Simulation summary

Formula  Space group  Theory  Result
Sr2MgGa2  C2/m  DFT-r2SCAN  C46 3.4 GPa
Ba2Pd3AuIn4  P-4m2  DFT-r2SCAN  minimum Pd–In interatomic distance 2.70 Å; minimum Au–In interatomic distance 2.76 Å; minimum Ba–Pd interatomic distance 3.51 Å
Ni5Cu2Ga  I4/mmm  DFT-r2SCAN  principal component of the electric field gradient at the copper site 0.02 ×10²¹ V/m²; principal component of the electric field gradient at the gallium site -1.20 ×10²¹ V/m²; quadrupole asymmetry parameter for gallium 0.00; size of the Ga NMR quadrupolar coupling C_Q 4.96 MHz; Ga NQR frequency ν_NQR (highest line) 2.48 MHz
Ni6CuGa5  Cmmm  DFT-r2SCAN  C_abs/V of a small sphere in water (400–700 nm) 24 μm²/μm³; C_abs/V of a small sphere in water (700–1350 nm) 8.0 μm²/μm³
RuAsSe  P2_1  DFT-r2SCAN  C44 90.1 GPa; C55 86.1 GPa; C66 104 GPa; C15 10.9 GPa; C25 -15.0 GPa; C35 -23.8 GPa
Hf3Fe2Pd  P4/mmm  DFT-r2SCAN  avg. Bader vol. (Hf) 14.3 Å³; avg. Bader vol. (Fe) 17.5 Å³; avg. Bader vol. (Pd) 21.3 Å³
Ba2Cu2NpSe5  C2/m  r2SCAN+rVV10  effective electron mass at 7° to the c direction 2.8 m_0; electron mass parallel to the b-axis 5.4 m_0; electron eff. mass (7° off the (100) normal) 6.1 m_0
Sr2Ag3  Immm  DFT-r2SCAN  incompressibility 41 GPa
AgGeF6  P-1  DFT-r2SCAN  F 2p orbital occupancy per atom 5.6; VBM-referenced center of mass of the occupied F 2p partial DOS -2.88 eV
ThCuAsO  P4/nmm  DFT-r2SCAN  As 4s orbital occupancy per atom 1.5; band center ε_4s − E_F of occupied As states -11.76 eV; As 4p orbital occupancy per atom 4.0; band center ε_4p − E_F of occupied As states -3.62 eV; O 2p orbital occupancy per atom 4.6; band center ε_2p − E_F of occupied O states -5.78 eV
Zr4Ni3Pt  Pmm2  DFT-r2SCAN  incompressibility 155 GPa
Rb2CaYbSb2  P-4m2  r2SCAN+rVV10 shifted to the HSE06 gap  zero-frequency electronic refractive index 2.31; high-frequency dielectric constant 5.35; index of refraction n for 589 nm light 2.63; long-wavelength Δn 0.054; birefringence Δn at 589 nm 0.128; threshold energy for direct absorption of 1 per micrometer 1.97 eV
TbTe3  Cmcm  r2SCAN+rVV10  average Tb Bader charge 1.72 e; average Te Bader charge -0.57 e
Pd2AsSe3  C2/m  DFT-r2SCAN  density of states at the Fermi level 0.36 per eV per atom
Y2ZrZn  P4/mmm  DFT-r2SCAN  mean atomic volume 25 Å³ per atom
MoPt14Cu  P4/mmm  DFT-r2SCAN  density of states at the Fermi level 1.16 per eV per atom
Sr2LaN2  R-3m  r2SCAN+rVV10  avg. Bader vol. (Sr) 32.4 Å³; avg. Bader vol. (La) 20.1 Å³; avg. Bader vol. (N) 19.5 Å³
BaGa2SnS6  C2/c  r2SCAN+rVV10  Ba 5p orbital occupancy per atom 6.0; VBM-referenced center of mass of the occupied Ba 5p partial DOS -11.39 eV; Ga 4s orbital occupancy per atom 0.9; VBM-referenced center of mass of the occupied Ga 4s partial DOS -7.73 eV; Ga 4p orbital occupancy per atom 1.7; Sn 5s orbital occupancy per atom 1.2
SrMgRh  Pnma  DFT-r2SCAN  color coordinate L* 78; CIE a* 0.00; colour coordinate b* -1; colour coordinate C* (CIELAB) 1
Ba5Bi5O13  C2  DFT-r2SCAN  E_hull 57 meV/atom; cohesion energy 4.56 eV atom⁻¹; mass density 7.65 g/cm^3; formation enthalpy with spin-orbit coupling -1.925 eV atom⁻¹
Na2Pb2InBr7  Imm2  r2SCAN+rVV10  Br 4p orbital occupancy per atom 5.5; VBM-referenced center of mass of the occupied Br 4p partial DOS -2.19 eV
Ti2Co2RhIrAl2  P-4m2  DFT-r2SCAN  net magnetic moment μ 0.0 μ_B/atom
C11H10Cl2N2  Cc  r2SCAN+rVV10  effective hole mass along a direction 7° from the a axis 5.0 m_0; hole effective mass along b 15 m_0; hole eff. mass (7° from ab-plane normal) 16 m_0
Hf8C2N3  C2/m  DFT-r2SCAN  C11 355 GPa; C12 107 GPa; C13 121 GPa; C22 386 GPa; C23 130 GPa; C33 359 GPa